First-principles data

ordered Sn0.5Ge0.25Si0.25 (C2), [100] axis strained uniaxially by +2.4% by GFN1-xTB (tight binding) → softest optical mode frequency at q = 0 (negative if unstable) 24.09 cm⁻¹
F6 Ge1 Li1 Rb1 (P312), shear strain of +3.6% between the [0001] and [1-100] directions by DFT (PBEsol) → softest optical mode frequency at q = 0 (negative if unstable) 56.89 cm⁻¹, mean electronic dielectric constant ε∞ 1.938, direction-averaged n(0) 1.392
KIBr2 (P63/mmc) by DFT (PBEsol) → average volume per atom 48.2 A^3/atom
As2 Pd1 Ti6 (P-62m) by DFT (PBEsol) (remark: without LO-TO splitting) → highest optical phonon frequency at Γ 308 cm⁻¹